[HISS] InGaP2 (space group Cm), (010) facet, 8.0 Å film: computed bandgap energy = 2.20 eV; vs experiment: bulk Ga0.5In0.5P (alloy, F-43m): band gap 1.9 eV (298 K, direct, random alloy (disordered Ga/In))
[PBEsol] Sc6GeTe2S3 (space group C2): computed bandgap energy = 0.00 eV
[HSE06] BaPbTa15O32 (space group R3): computed bandgap energy = 0.00 eV
[HSE06] BaSrSi (space group Pnma), (100) facet, 12.6 Å film: computed bandgap energy = 0.40 eV
[HSE06] Sc2PdCuAl4 (space group Amm2), (110) facet, 8.8 Å film: computed bandgap energy = 0.00 eV
[HISS] GaO (space group Immm): computed bandgap energy = 3.76 eV
[HSE06] Zr4NS (space group I41md), (100) surface, 7.9 Å film: computed bandgap energy = 0.00 eV
[HSE06] BaAu3Si (space group R3m), (11-20) facet, 16.9 Å film: computed bandgap energy = 0.00 eV
[LDA] SrO2 (space group Immm): computed bandgap energy = 1.92 eV
[HISS] Hf4VS8Se2 (space group Cm): computed bandgap energy = 1.22 eV
[HSE06] Ba3CaO4 (space group Pm-3m): computed bandgap energy = 3.43 eV
[PBEsol] HfZrIr3W (space group R3m): computed bandgap energy = 0.00 eV